DFT results

Calculations on MgZnSe2 (P-4m2) (-0.5% biaxial strain in the (100) plane) with PBE yield a lowest Γ-point phonon frequency excluding acoustic modes (imaginary reported as negative) of 70.10 cm^-1.
Calculations on ordered Hf₀.₂₅Ti₀.₇₅O₂ (#65) (ε_biax = -1% in the (001) plane) with PBEsol yield a lowest Γ-point phonon frequency excluding acoustic modes (imaginary reported as negative) of -65.86 cm^-1, an orientationally averaged electronic relative permittivity εr,∞ of 7.064 and a polarization-averaged long-wavelength refractive index of 2.658.
Calculations on NbRuCoAl intermetallic (#99) (uniaxial strain ε = +2% along [001]) with PBE yield a lowest Γ-point phonon frequency excluding acoustic modes (imaginary reported as negative) of 150.4 cm^-1.
Calculations on PbGe7 (Pmm2) with PET-MAD-S 1.6 (machine-learned potential) yield a lowest Γ-point phonon frequency excluding acoustic modes (imaginary reported as negative) of 28.71 cm^-1.
With CHGNet 0.3.0 (machine-learned potential), we obtain for CuPt-ordered Ga₀.₅Al₀.₅As (#160) (uniaxial strain ε = -1.5% along [0001]) a lowest Γ-point phonon frequency excluding acoustic modes (imaginary reported as negative) of 23.89 cm^-1.
Calculations on CdHg₂SeTe₂ (#156) (+5.4% [1-100]/[11-20] shear strain) with Stillinger-Weber (force field) yield a lowest Γ-point phonon frequency excluding acoustic modes (imaginary reported as negative) of 33.76 cm^-1.
Calculations on CuAu-ordered CuInSe₂ (ε_biax = +2% in the (001) plane) with r²SCAN yield a lowest Γ-point phonon frequency excluding acoustic modes (imaginary reported as negative) of 46.43 cm^-1.
With PBE+D3(BJ), we obtain for NbSnS₄ (niobium tin sulfide) (#164) (with the lattice vectors of TiSnS₄) a lowest Γ-point phonon frequency excluding acoustic modes (imaginary reported as negative) of 36.58 cm^-1.
Calculations on ZnSnN₂ (zinc tin nitride) (#160) with PET-MAD-S 1.6+D3(BJ) (machine-learned potential) yield a lowest Γ-point phonon frequency excluding acoustic modes (imaginary reported as negative) of 96.28 cm^-1.
With MACE-MPA-0 (machine-learned potential), we obtain for GaAl₂P₂Sb (#156) a lowest Γ-point phonon frequency excluding acoustic modes (imaginary reported as negative) of 60.08 cm^-1.
Calculations on Li4GeSiP4 (Amm2) with SevenNet-l3i5 (machine-learned potential) (remark: doubtful: it relaxed to a cell whose proportions differ from the given one's by over 8%) yield a lowest Γ-point phonon frequency excluding acoustic modes (imaginary reported as negative) of -47.58 cm^-1.
With PET-MAD-S 1.6 (machine-learned potential), we obtain for InCuSn intermetallic (#139) a lowest Γ-point phonon frequency excluding acoustic modes (imaginary reported as negative) of -59.71 cm^-1.
With rigid-ion Morse (force field), we obtain for ordered Mg₀.₂Zn₀.₈O (#166) a lowest Γ-point phonon frequency excluding acoustic modes (imaginary reported as negative) of 95.20 cm^-1.
Calculations on ordered Sn₀.₅Si₀.₅O₂ (#69) with MACE-MPA-0 (machine-learned potential) yield a lowest Γ-point phonon frequency excluding acoustic modes (imaginary reported as negative) of -171.8 cm^-1.
Calculations on AgAuS (Cmcm) with optB88-vdW (remark: doubtful: it relaxed to a cell whose proportions differ from the given one's by over 8%) yield a lowest Γ-point phonon frequency excluding acoustic modes (imaginary reported as negative) of 34.52 cm^-1.
Calculations on AgAu₂ intermetallic (#71) (ε_biax = -3% in the (001) plane) with EAM (force field) yield a lowest Γ-point phonon frequency excluding acoustic modes (imaginary reported as negative) of 76.75 cm^-1.
With PBEsol, we obtain for ordered Sc₀.₅Al₀.₅N (#156) a lowest Γ-point phonon frequency excluding acoustic modes (imaginary reported as negative) of 207.4 cm^-1, an orientationally averaged electronic relative permittivity εr,∞ of 5.936, a polarization-averaged long-wavelength refractive index of 2.436 and an optical birefringence (extraordinary minus ordinary) of -0.003.
Calculations on AlInGa4As6 (Cm) with PBEsol yield a lowest Γ-point phonon frequency excluding acoustic modes (imaginary reported as negative) of 54.24 cm^-1.
With r²SCAN, we obtain for MgSnN₂ (magnesium tin nitride) (#160) (with the lattice vectors of MgGeN₂) a lowest Γ-point phonon frequency excluding acoustic modes (imaginary reported as negative) of 82.79 cm^-1.
With LDA, we obtain for AgO (silver oxide) (#131) a lowest Γ-point phonon frequency excluding acoustic modes (imaginary reported as negative) of 115.0 cm^-1.
With PET-OMat-S (machine-learned potential), we obtain for a 2D form of FeSe (iron selenide) (ε_biax = -1.5% in plane) a lowest Γ-point phonon frequency excluding acoustic modes (imaginary reported as negative) of 137.0 cm^-1.
With SevenNet-l3i5 (machine-learned potential), we obtain for TiMo₂NbCo₈ intermetallic (#156) a lowest Γ-point phonon frequency excluding acoustic modes (imaginary reported as negative) of 51.03 cm^-1.
Calculations on RbAu₃Se₂ (rubidium gold selenide) (#164) (uniaxial strain ε = +0.75% along [0001]) with PBE yield a lowest Γ-point phonon frequency excluding acoustic modes (imaginary reported as negative) of 25.20 cm^-1, an orientationally averaged electronic relative permittivity εr,∞ of 5.652 and a polarization-averaged long-wavelength refractive index of 2.377.
With PET-MAD-S 1.6 (machine-learned potential), we obtain for antifluorite Li₂Te a lowest Γ-point phonon frequency excluding acoustic modes (imaginary reported as negative) of 247.7 cm^-1.
With PET-OMat-S (machine-learned potential), we obtain for MnCoPt₂Ni₄ intermetallic (#25) a lowest Γ-point phonon frequency excluding acoustic modes (imaginary reported as negative) of 95.49 cm^-1.
Calculations on Bi₂ScTiO₆ (bismuth scandium titanium oxide) (#87) with MACE-MPA-0 (machine-learned potential) yield a lowest Γ-point phonon frequency excluding acoustic modes (imaginary reported as negative) of -102.3 cm^-1.
With PBEsol, we obtain for In2GaP3 (I-4m2) a lowest Γ-point phonon frequency excluding acoustic modes (imaginary reported as negative) of 61.95 cm^-1.
Experimentally, HgGa2S4 (I-4) has a refractive index of 2.38 (at 10400 nm, in the basal plane, 298 K). Calculations on defect chalcopyrite HgGa₂S₄ (#82) with PBEsol yield a lowest Γ-point phonon frequency excluding acoustic modes (imaginary reported as negative) of 59.34 cm^-1, an orientationally averaged electronic relative permittivity εr,∞ of 6.983 and a polarization-averaged long-wavelength refractive index of 2.643.
Calculations on AgNa₃O₂ (silver sodium oxide) (#166) with PBEsol yield a lowest Γ-point phonon frequency excluding acoustic modes (imaginary reported as negative) of -72.07 cm^-1.
Calculations on SrPtSb (strontium platinum antimonide) (#187) with PET-OMat-S (machine-learned potential) yield a lowest Γ-point phonon frequency excluding acoustic modes (imaginary reported as negative) of 42.12 cm^-1.
Calculations on Cu₂ScAlO₄ (copper scandium aluminum oxide) (#12) with SevenNet-0+D3(BJ) (machine-learned potential) yield a lowest Γ-point phonon frequency excluding acoustic modes (imaginary reported as negative) of 95.96 cm^-1.
Calculations on cubic YSn₃ (uniaxial strain ε = -3.6% along [111]) with optB88-vdW yield a lowest Γ-point phonon frequency excluding acoustic modes (imaginary reported as negative) of 66.04 cm^-1.